compound  system  functional  remark  top harmonic frequency among the H vibrations [cm⁻¹]  net Bader charge of H [e]
a-InGaZnO4 (cooled at 270 K/ps) with interstitial H  charge -1, with H bonded to Ga at 1.59 Å, Ga at 2.11 Å, and 2.45 Å from the nearest O  DFT (r2SCAN)  a learned potential made the glass; this method's wavenumbers just missed their lab check  1850  -0.47